Calculated properties

GGA-PBEsol gives niobium at a substitutional site in diamond cubic silicon (-1 charge state with 2 unpaired e⁻) (remark: from a small supercell, whose images affect the defect strongly) a distance between Nb and its 4 nearest Si neighbours of 2.48 angstrom and a longitudinal force constant Φ_L(Nb–Si) for the 4 Si atoms nearest to Nb of 9.4 eV/Å².